Simulation summary

crystal  symmetry  case  method  remark  result
B1 InN  -  V<sub>In</sub><sup>0</sup> center, N-rich limit, 32-atom supercell  PBEsol  -  defect formation energy 4.3 eV
SnSi<sub>2</sub>O<sub>6</sub>  C2/c, no. 15  (001) facet, 10.2 Å thin film  PBE  -  mean nearest-neighbour distance 1.702 angstrom; distance between the top and bottom atomic planes of the slab 9.753 angstrom; shortest interatomic contact 1.622 angstrom
gold lead phosphide Au<sub>2</sub>PbP<sub>2</sub>  Cmcm, no. 63  (110) facet, 12.7 Å thin film  PBE  -  surface energy 0.4 J m⁻²
VAlBi intermetallic  P3<sub>1</sub>12, no. 151  -  WC  -  magnetic moment per atom 0.2 μB/atom
PbBi  Fm-3m  (001) surface, 9.6 Å film  PBEsol  -  work function 4.3 eV
BiSbSTe2  R3m  sheet, 3 layers  PBE+D3(BJ)  -  energy of cleavage 0.6 J m⁻²
W2CoNi  Pmmm  -  PBE  -  lattice constant a 2.670 angstrom; lattice parameter b 3.733 angstrom; c-axis length 5.329 angstrom; mass per unit volume 15.18 g/cm3; mean nearest-neighbour distance 2.645 angstrom; shortest interatomic contact 2.637 angstrom
In<sub>3</sub>GaP<sub>3</sub>As  Cm, no. 8  Cd<sub>In</sub> center (site 2 of 3), site fraction 1/12  PBEsol  -  ΔE<sub>sub</sub> 0.8 eV
BiCl3  -  sheet  PBEsol  -  E<sub>vac</sub> − E<sub>CBM</sub> 4.3 eV
Al<sub>4</sub>PAsSb<sub>2</sub>  Cm, no. 8  -  MS2  -  direction-averaged hole mass m<sub>h</sub> (harmonic mean) 0.259 m_e
lutetium nickel phosphide LuNiP  F-43m, no. 216  (110) facet, 8.2 Å thin film  HSE06  doubtful: the step to a band edge, which was taken from another method's bands, may not hold here  computed direct band gap 0.253 eV
InBP2  P3m1  neutral P vacancy (4-fold site), 36-atom cell  r²SCAN  -  density of states within about 0.4 eV of the Fermi energy 0.112 states/eV per atom
hafnium vanadium oxide HfVO<sub>4</sub>  Cmmm, no. 65  (010) facet, 9.9 Å thin film  r²SCAN  -  work function 5.1 eV
ordered Al<sub>0.5</sub>In<sub>0.5</sub>Sb  P-4m2, no. 115  -  MS2  -  ΔE<sub>mix</sub> vs. F-43m InSb and F-43m AlSb 8.989 meV atom⁻¹
GaAl<sub>3</sub>As<sub>2</sub>P<sub>2</sub>  Pm, no. 6  -  PBEsol  -  computed VBM–CBM gap 1.2 eV
RhAsI  P3m1, no. 156  atomically thin sheet, 3 layers thick  LDA  -  density of states within about 0.2 eV of the Fermi energy 0.559 states/eV per atom